Simulation summary

| compound | space group | system | method | magnetic moment [μB per atom] | lab value |
|---|---|---|---|---|---|
| NiPt | R-3m, no. 166 | in the CuNi lattice | DFT (LDA) | 0.21 | unstrained NiPt (disordered, Fm-3m): saturation moment per atom = 0.25 μB (disordered, vibrating sample magnetometer) |
| YMn2GeSi | I4mm | - | DFT-PBEsol | 0.71 | - |